We ran DFT-PBEsol on Cu4PtNb [F-43m, no. 216] and found that its Poisson's ratio (Hill average) is 0.305, its longitudinal speed of sound in a polycrystal is 5.362 km/s, its transverse speed of sound in a polycrystal is 2.839 km/s and its elastic Debye temperature is 405.2 K. We ran DFT-PBEsol on vacancy-ordered double perovskite rubidium hexachlorotitanate and found that its Poisson's ratio (Hill average) is 0.273, its longitudinal speed of sound in a polycrystal is 2.840 km/s, its transverse speed of sound in a polycrystal is 1.586 km/s and its elastic Debye temperature is 175.5 K.